First-principles data

Compound	System	Theory	Sc–N distance (bond broken in the reaction) [Å]	Mayer bond order for the scandium–nitrogen bond that undergoes cleavage in the reaction	H–Cl distance (bond broken in the reaction) [Å]	Mayer bond order for the hydrogen–chlorine bond that undergoes cleavage in the reaction	Sc–Cl separation for the bond created by the reaction [Å]	Sc-Cl MBO (bond formed on reaction)
transition state of the gas-phase protolysis Sc(Me-amd)Cp2 + HCl → ScCp2Cl + HMe-amd	singlet path, step 2 of 2; HMe-amd: N,N'-dimethylacetamidine, Me-amd: N,N'-dimethylacetamidinate	ωB97X-D3(BJ)	2.29	0.83	1.91	0.34	3.71	0.17